TASK gives W substituting for Sc in Sc4C3 in I-43d (1 in 16) a reflectivity at 589 nm of 41.00 %, a k at 589 nm of 1.288, a real part of the complex refractive index at 193 nm of 2.035 and a k at 193 nm of 1.701.